DFT results

MgZnBe2Te4 [I-4, #82]
functional: r²SCAN+rVV10
calculated energy band gap: 2.44 eV

Ca2Sn3GeP4 [R-3m, #166]
functional: HSE06
calculated energy band gap: 0.00 eV

Sr3SnO [P6_3/mmc, #194]
functional: r²SCAN
calculated energy band gap: 0.53 eV

Zr2SeS3 [Imm2, #44]
functional: HSE06
calculated energy band gap: 0.87 eV

ZnWO4 [Cmcm, #63]
functional: r²SCAN+U
calculated energy band gap: 4.70 eV

PdGa15RhSn7O40 [P1, #1]
functional: r²SCANh
calculated energy band gap: 2.10 eV

SrIrSb [Pnma, #62]
functional: HSE06
calculated energy band gap: 0.00 eV

P15S2 [P-1, #2]
functional: r²SCAN+rVV10
calculated energy band gap: 0.44 eV

Cs7LiPt4Br8Cl16 [Cm, #8]
functional: HSEsol
calculated energy band gap: 2.60 eV

BaAl2Ge2 [P-3m1]
functional: HSE06
calculated energy band gap: 0.00 eV

SrCaY2Sc4Si4S4 [P2_1/m, #11]
functional: r²SCAN
calculated energy band gap: 0.00 eV

Sn(BF4)2 [C2/m]
functional: HSE06
calculated energy band gap: 6.33 eV

CoFe23SbS47 [Pm, #6]
functional: HSE06
calculated energy band gap: 1.92 eV

BeAl2C2 [P6_3/mmc, #194]
functional: HSE06
calculated energy band gap: 0.65 eV

BiPS4 [Ibca, #73]
functional: HSE06
calculated energy band gap: 2.29 eV

Ag14RhI3F12 [C2/m]
functional: r²SCANh
calculated energy band gap: 0.46 eV

cinnabar-type HgTe
functional: HSE06
calculated energy band gap: 0.88 eV
lab value: HgTe (F-43m): band gap 0.0 eV (300 K)

BaSr2O3 [P-3m1, #164]
functional: r²SCAN
calculated energy band gap: 3.18 eV

LaIn3S6 [P2_1/m, #11]
functional: HSE06
calculated energy band gap: 1.97 eV

Li3YIn2S6 [C2/m, #12]
functional: HSE06+D3
calculated energy band gap: 2.88 eV

In7Ga5S18 [Cm, #8]
functional: HSE06
calculated energy band gap: 2.65 eV

Hg2CdSeS2 [Imm2, #44]
functional: HSE06
calculated energy band gap: 0.69 eV

YPaO4 [C2/m, #12]
functional: DD-RSH-CAM with spin-orbit coupling
calculated energy band gap: 5.56 eV

MgHfO3 [Pna2_1, #33]
functional: HSE06
calculated energy band gap: 6.45 eV